Computed values

We ran RPBE on C2H4 adsorbed on bare TiN(111), ending in Ti (coverage 1.08 per nm², intact) (remark: the slab's magnetism is unchecked; at best metastable, as a reacted form is lower in r2SCAN+rVV10) and found that its shortest bond from adsorbate C to surface Ti is 2.18 Å.